Simulation summary

r2SCAN run on PbTi5Si2 [I4/mcm], keeping the Ti5GeSi2 lattice finished: mean NN distance = 2.559 Å, ⟨d⟩ from the Pb site to its 10 NNs = 2.778 Å
r2SCAN run on PtCo4Fe [P6/mmm], shear strain of +4.5% between the [0001] and [11-20] directions finished: mean NN distance = 2.398 Å, min. Fe–1NN distance = 2.523 Å, longest Fe bond length in the first coordination shell = 2.708 Å